Simulation summary

[revM11] orthorhombic ordered Si0.5Ge0.5 (space group Pmma), +4.5% biaxial strain in the (010) plane (remark: doubtful: the step to a band edge, which was taken from another method's bands, may not hold here): calculated bandgap energy = 3.9 eV [measured: Si0.5Ge0.5 (alloy, amorphous): optical gap = 1.45 eV (film, hydrogenated a-Si,Ge:H, about 50 at.% Ge, glow discharge, Tauc plot)]
[HSE06+D3(BJ)] InSbSSe2 (space group P3m1), +3% shear strain between [11-20] and [1-100]: lowest zone-centre optic mode frequency (negative when imaginary) = 41.36 cm^-1